DFT results

CdSr3CaO5 (space group Cm) was studied in r2SCAN, where its volume equals 15.7 Å³ per atom.
Within OFR2, intermetallic Hf₂Zn₂Ga (space group P4/mbm) is found to have a density of states within about 0.2 eV of the Fermi level of 0.444 states/eV per atom.
The (110) face of intermetallic ScPtAgIn (space group F4̄3m) (7.0 Å film) was studied in r2SCAN, where its mean distance to the nearest neighbour equals 2.762 Å, its distance between the film's outermost nuclei equals 5.246 Å and its shortest distance between two atoms equals 2.705 Å.
Within r2SCAN+SOC, the (101) face of Hf₂Ti₄In₂C (hafnium titanium indium carbide) (space group I4/mmm) (14.7 Å film) is found to have a work function of 4.35 eV.
Within HSE06, the (100) surface of InGaPAs (space group Pmm2) (10.1 Å film) is found to have an electron affinity of 3.97 eV.
A neutral As-on-Sb antisite (site 1 of 3) in In3AlAsSb3 (space group P3m1) (32-atom cell) was studied in TM, where its density of states within about 0.4 eV of the Fermi level equals 0.058 states/eV per atom.
Neutral Heᵢ in Bi₂O₂Sr₂Te₃ (space group C2/m) (27-atom cell) was studied in DD-r2SCANH, where its computed widest gap near the Fermi level equals 1.386 eV and its computed gap between filled and empty levels equals 1.386 eV.
The (112̄0) face of ClO₃Tl (space group R3m) (6.0 Å film) was studied in r2SCAN, where its surface energy equals 0.16 J/m².
Within PBEsol, the (100) surface of In2BSb3 (space group I-4m2) (8.5 Å film) is found to have a density of states within about 0.2 eV of the Fermi level of 0.223 states/eV per atom.
Within HSE06, CdSeTe₅Zn₅ (space group P3m1) is found to have a computed widest gap near the Fermi level of 1.885 eV and a computed gap between filled and empty levels of 1.885 eV.
Within PET-OMat-S (machine-learned potential), MnPdCo3Ni3 (space group Pm) is found to have a volume of 11.7 Å³ per atom.
Ta_Sn in Sb₂SnTe₄ (space group R3̄m) (1 in 4) was studied in TASK, where its net spin moment of the cell equals 2.978 μB and its largest spin moment on one atom equals 1.828 μB.
The (100) face of HOSeY (space group P2₁/m) (10.3 Å film) was studied in HISS (remark: doubtful: it includes the strain energy of another functional's geometry), where its surface energy equals 0.52 J/m².
Within rVV10, a 2D form of Cl₂GeY₂ (space group P3̄m1) (2 layers) is found to have a cleavage energy of 0.28 J/m².
Ba7CaPb16 (space group Pm) was studied in PET-MAD-S 1.6 (machine-learned potential), where its bulk modulus equals 22 GPa.
Within r2SCAN, Au substituting for Cu in Sr3Ni4Cu4 (space group I-42m) (1 in 12) is found to have a substitution energy of -1.06 eV.